DFT results

Crystal; Symmetry; System; Method; V/N [Å3/atom]
Cd5HgSTe5; Pmm2, orthorhombic; -; DFT-PBEsol; 32.2
Fr2PdF5; P4/mmm, tetragonal; +0.5% biaxial strain in the (001) plane; DFT-PBEsol; 22.8
Bi4Sb2Se3; P-3m1, trigonal; -; MACE-MPA-0+D3(BJ) (machine-learned potential); 29.7
Ti3ZrBi2P2; P-6m2, hexagonal; at 10 GPa; DFT-r2SCAN; 18.2
Sn9Si7; P3m1, trigonal; at 4 GPa; GFN1-xTB (tight binding); 26.3
CClF3; Cmc2_1, orthorhombic; at 4.5 GPa; r2SCAN+D3(BJ); 12.5
Ba2RuMgN; P4/mmm, tetragonal; -; r2SCAN+SOC; 26.5
W3Mo2N5; Cm, monoclinic; +0.5% biaxial strain in the (001) plane; DFT-PBEsol; 10.1